Computed values

Within HSE06, a (111)-oriented film of Cs2ThI6 (approximately 14 Å thick, indexed in the ordered unit cell, with Cl on the outermost I sites) is found to have an E_vac − E_CBM of 1.7 eV.